Calculated properties

HSE06 on r2SCAN geometries run on amorphous In-Ga-Zn oxide (In:Ga:Zn = 1:2:1), In atom (with a share of the trapped electrons; neighbours O at 2.10, 2.19, 2.25 and 2.30 Å; nearest metal Ga at 2.67 Å; 1.52 Å from the defect) at an O vacancy with one H 3.5 Å away (charge -1; as H on metal; the missing O was bonded to 1 In and 2 Ga; the metals nearest to the vacant site are In at 1.5 Å, Ga at 1.7 Å, In at 2.6 Å, Ga at 2.9 Å and Ga at 3.2 Å) (remark: such values missed their lab check, which had only other elements; a learned potential made the glass; metals trap two of the electrons, and in HSE06 such forms are almost never as stable as charge +1) finished: ¹¹⁵In nuclear quadrupole coupling constant (C_Q) = -388 MHz, η_Q = 0.29
HSE06 on r2SCAN geometries run on amorphous 4:1:1 indium-gallium-zinc oxide, In atom (neighbours O at 2.07, 2.13, 2.17, 2.18, 2.33 and 2.45 Å; nearest metal Ga at 3.00 Å; 3.94 Å from the defect) at interstitial H (charge +1; as a hydroxyl; nearest metals Ga at 2.3 Å, Ga at 2.6 Å, In at 2.7 Å, Zn at 3.2 Å and In at 3.2 Å) (remark: such values missed their lab check, which had only other elements; a learned potential made the glass; the sign means little, as η is near 1) finished: ¹¹⁵In nuclear quadrupole coupling constant (C_Q) = 248 MHz, η_Q = 0.99
LAK on r2SCAN geometries run on amorphous indium gallium oxide with an atomic In:Ga ratio of 3:1, In atom (bonded to 7 O; to 6 O without the defect; 3.78 Å from the defect) at interstitial H (charge -1; as a hydroxyl; nearest metals Ga at 2.4 Å, In at 2.4 Å, In at 2.5 Å, In at 2.7 Å and In at 3.5 Å) (remark: such values missed their lab check, which had only other elements; a learned potential made the glass; metals trap two of the electrons, and in HSE06 such forms are almost never as stable as charge +1; includes a lasting rearrangement of the glass) finished: ¹¹⁵In nuclear quadrupole coupling constant (C_Q) = 192 MHz
LAK on r2SCAN geometries run on amorphous indium zinc oxide with an atomic In:Zn ratio of 2:1, In atom (bonded to 5 O; 2.28 Å from the defect) at an O vacancy (charge +2; the missing O was bonded to 4 In and 1 Zn; nearest metals In at 2.3 Å, In at 2.3 Å, Zn at 2.4 Å, In at 2.4 Å and In at 2.5 Å) (remark: such values missed their lab check, which had only other elements; a learned potential made the glass) finished: ¹¹⁵In nuclear quadrupole coupling constant (C_Q) = 117 MHz